Simulation summary

formula & symmetry & system & method & remark & result \\
\hline
monoclinic Rh$_6$PtGa & #12 & Ga$_\text{Pt}^{×}$, periodic cell with 32 atoms & PBEsol & - & density of states within about 0.4 eV of the Fermi level 1.144 states/eV per atom \\
Pt4Cu3 & R3 & Au substituting for Pt (site 1 of 2), 1 in 16 & HSE06 & - & density of states within about 0.4 eV of the Fermi level 0.490 states/eV per atom \\
tetragonal V$_2$MoRu & #123 & Va$_\text{V}^{×}$, periodic cell with 32 atoms & WC & - & density of states within about 0.4 eV of the Fermi level 0.699 states/eV per atom \\
Cr$_2$Te$_2$BrI & - & two-dimensional (2D) nanosheet & optPBE-vdW & - & density of states within about 0.4 eV of the Fermi level 0.230 states/eV per atom; spin polarisation near the Fermi level 74.01 %; largest spin moment on one atom 3.037 μB \\
RuNiCu & P3m1 & neutral Ni-on-Cu antisite, 27-atom cell & PBEsol & - & density of states within about 0.4 eV of the Fermi level 1.247 states/eV per atom \\
cubic YCu$_6$O$_8$ & #225 & B$_\text{O}$, site fraction 1/32 & r²SCAN+D3(BJ) & - & density of states within about 0.4 eV of the Fermi level 0.468 states/eV per atom \\
trigonal CoAl (cobalt aluminide) & #156 & - & r2SCAN & - & density of states within about 0.4 eV of the Fermi level 0.598 states/eV per atom; spin polarisation near the Fermi level -42.72 %; largest spin moment on one atom 2.069 μB \\
tetragonal La$_4$AgZn$_3$ & #123 & - & r2SCAN & - & density of states within about 0.4 eV of the Fermi level 0.924 states/eV per atom \\
monoclinic Pd$_2$Pt$_5$Au$_3$Ag & #8 & - & r2SCAN & - & density of states within about 0.4 eV of the Fermi level 1.028 states/eV per atom; energy of mixing from Pd2Au8Ag and Pd2Pt8Ag in the C2/m structure 50.00 meV/atom \\
Sc6PtSn2 & P31m & Ga substituting for Sn, 1 in 12 & PBEsol & - & density of states within about 0.4 eV of the Fermi level 1.244 states/eV per atom \\
rhombohedral In$_3$Te$_4$ & #166 & - & r2SCAN & - & density of states within about 0.4 eV of the Fermi level 0.220 states/eV per atom \\
Ag2GaS3 & Cc & P substituting for S (site 3 of 3), 1 in 24 & HSE06 & - & density of states within about 0.4 eV of the Fermi level 0.430 states/eV per atom \\
cubic MgZrRhGa & #216 & - & MS0 & - & density of states within about 0.4 eV of the Fermi level 0.422 states/eV per atom \\
Ca2Ir4InGe3 & P-4m2 & As substituting for Ge (4-fold site), 16.7% As & r2SCAN & - & density of states within about 0.4 eV of the Fermi level 0.418 states/eV per atom \\
orthorhombic Ta$_4$Ni$_3$ & #65 & - & HSE06 & - & density of states within about 0.4 eV of the Fermi level 0.661 states/eV per atom \\
cubic TiMnFe$_4$ & #216 & Nb$_\text{Ti}$, site fraction 1/4 & r²SCAN+rVV10 & doubtful & density of states within about 0.4 eV of the Fermi level 0.535 states/eV per atom; spin polarisation near the Fermi level -0.20 %; net spin moment of the cell 46.29 μB; largest spin moment on one atom 3.646 μB \\